First-principles data

r2SCAN predicts that the Ga-Si pair (GaZr–SiZr) in monoclinic zirconium(IV) oxide (charge state -1) has a QTAIM charge of a single Zr atom 4.0 Å away from the defect centre of 2.66 e, a QTAIM charge of a single O atom 4.4 Å away from the defect centre of -1.30 e, a QTAIM charge of a single Zr atom 4.6 Å away from the defect centre of 2.65 e, a QTAIM charge of a single Zr atom 5.0 Å away from the defect centre of 2.67 e, a QTAIM charge of a single Zr atom 5.3 Å away from the defect centre of 2.66 e and a QTAIM charge of a single O atom 6.0 Å away from the defect centre of -1.30 e.
PBEsol (partly with r2SCAN force constants) + T-matrix and Boltzmann transport predicts that Ir on Si's site in beta-Si3N4 in P63/m (charge +1, no free-carrier scattering, 1e20 defects/cm³, 300 K, relaxation-time approximation) (remark: the same calculation in r2SCAN missed its lab check on dopants that give free carriers; the defect's scattering is probably a little low; this method makes the pure crystal's conductivity far too high) has a phonon frequency at 50% cumulative lattice thermal conductivity of 5.9 THz and a phonon mean free path Λ corresponding to a normalized cumulative thermal conductivity of 50% of 29 nm.